Computed values

[HSE12] In2PdSc (C2/m): electronic density of states near the Fermi level (within about 0.2 eV) = 0.471 states/eV per atom
[r2SCAN] Rh3Ga2Al2 (R-3m), (0001) surface, 20.2 Å film: electronic density of states near the Fermi level (within about 0.2 eV) = 0.459 states/eV per atom
[vdW-DF2] Sc3Rh2PdGa3 (P-62m), (10-10) surface, 6.2 Å film (remark: doubtful): electronic density of states near the Fermi level (within about 0.2 eV) = 0.737 states/eV per atom
[PBEsol] Co3Si (I4/mcm): electronic density of states near the Fermi level (within about 0.2 eV) = 1.317 states/eV per atom, spin polarization near the Fermi level = -22.83 %, largest on-site spin moment = 0.678 μ_B